{"compound": "In2Ga2AsP2Sb", "space_group": "P2", "system": "at 2 GPa", "method": "SevenNet-l3i5 (machine-learned potential)", "lowest zone-center optical phonon frequency (negative if imaginary) [1/cm]": 61.18}
{"compound": "laitakarite (Bi₄Se₂S)", "system": "under 3 GPa", "method": "HISS", "calculated Eg [eV]": 0.00}
{"compound": "barium cuprate", "space_group": "Cmcm", "method": "r²SCAN", "formation energy [eV atom⁻¹]": -1.85}
{"compound": "ceria (CeO2)", "space_group": "Fm-3m", "system": "+2% biaxial strain in the (001) plane, other dimensions held", "method": "r²SCAN", "E_strained − E_unstrained [meV atom⁻¹]": 13.56, "mean in-plane normal stress in the tension-positive convention [GPa]": 8.590}
{"compound": "TaV₂MoO₆", "space_group": "R3", "method": "r²SCAN", "remark": "doubtful", "total magnetic moment per atom [Bohr magnetons per atom]": 0.30}
{"compound": "RuCo₂Ag", "space_group": "P3m1", "system": "under 9 GPa", "method": "r²SCAN", "DOS near EF (about ±0.2 eV) [states/eV per atom]": 0.738, "average vF [10⁵ m/s]": 3.667, "spin polarisation near the Fermi level [%]": -24.09, "highest spin magnetic moment among all atomic sites [μB]": 1.952}
{"compound": "Nb3Te2", "space_group": "I4/mmm", "system": "+2% biaxial strain in the (001) plane, other dimensions held", "method": "HSE06+D3(BJ)", "remark": "without LO-TO splitting", "highest-frequency Γ mode without LO–TO splitting [1/cm]": 289}
{"compound": "CdPbSTe", "space_group": "Pmm2", "method": "PBEsol", "bulk elastic modulus [GPa]": 34}
{"compound": "RhAl7", "space_group": "P4/mmm", "method": "r²SCAN", "mean atomic volume [Å³ per atom]": 15.1}
{"compound": "TiSi₂C₃", "space_group": "P3m1", "method": "WC", "remark": "doubtful", "conduction-band effective mass [mₑ]": 0.97}
{"compound": "TaVGe", "space_group": "P4/nmm", "method": "PET-OMAD-S (machine-learned potential)", "mean atomic volume [Å³ per atom]": 14.9}
{"compound": "PdAuAgGa", "space_group": "I4̄m2", "method": "optPBE-vdW", "formation energy [eV atom⁻¹]": -0.20}